According to DFT-PBEsol, a single Rh adatom at an A step (with a square microfacet) of Ag(111) (remark: the same calculation in r2SCAN+rVV10 missed its lab check on metal adatoms; the adatom is metastable, as it's lower once it enters or rearranges the surface) has an adsorption energy at the step's foot, from the free atom (negative if bound) of -4.613 eV.

At the DFT-PBEsol level, a single Ag adatom at a B step (with a triangular microfacet) of Pt(111) (remark: the same calculation in r2SCAN+rVV10 missed its lab check on metal adatoms) shows an adsorption energy at the step's foot, from the free atom (negative if bound) of -3.349 eV.

According to RPBE, a single Sb atom adsorbed at the B step edge (triangular microfacet) of Cu(111) (remark: not checked against measurements) has an adsorption energy at the step's foot, from the free atom (negative if bound) of -3.251 eV.